DFT results

| crystal | symmetry | method | result |
|---|---|---|---|
| BaPbSi2O6 | Cmcm | r2SCAN meta-GGA | hole effective mass along the a axis 1.4 m0; m*_h,∥c 13 m0; effective hole mass parallel to b 36 m0 |
| Cu₂MgTiS₄ | I-42m | r2SCAN meta-GGA | hole effective mass m_h* in the (001) plane 2.1 m0; m*_h,∥c 1.7 m0 |
| Ca₂AtBr₃ | R-3m | r2SCAN+rVV10 | hole effective mass m_h* in the (001) plane 2.1 m0; m*_h,∥c 0.80 m0 |
| Rb2LiRhF6 | R-3m | r2SCAN meta-GGA | hole effective mass m_h* in the (001) plane 32 m0 |
| Ba5(PO4)3Br | P63/m | r2SCAN meta-GGA | hole effective mass m_h* in the (001) plane 14 m0; m*_h,∥c 4.8 m0 |
| K2RuBr2F4 | C2/m | r2SCAN meta-GGA | hole effective mass at 15° from the normal to the ab plane 1.9 m0; effective hole mass parallel to b 3.5 m0; hole effective mass at 15° from the a axis 16 m0 |
| LiTaCl₆ | P-31m | r2SCAN+rVV10 | hole effective mass m_h* in the (001) plane 2.4 m0; m*_h,∥c 4.2 m0 |
| C₁₂H₁₃CsO₉ | P-1 | r2SCAN+rVV10 | effective mass of holes in the [101] direction 8.8 m0; effective mass of holes at 16° to the ac-plane normal 18 m0 |
| CsLu(SeO₄)₂ | P-3 | r2SCAN meta-GGA | hole effective mass m_h* in the (001) plane 14 m0; m*_h,∥c 8.4 m0 |
| AuSiP | R3m | r2SCAN meta-GGA | hole effective mass m_h* in the (001) plane 2.4 m0; m*_h,∥c 0.095 m0 |
| LiCuGa₂S₄ | I-4 | r2SCAN meta-GGA | hole effective mass m_h* in the (001) plane 1.6 m0; m*_h,∥c 1.7 m0 |
| CoGaV₃Se₈ | R3m | r2SCAN meta-GGA | hole effective mass m_h* in the (001) plane 1.6 m0; m*_h,∥c 7.8 m0 |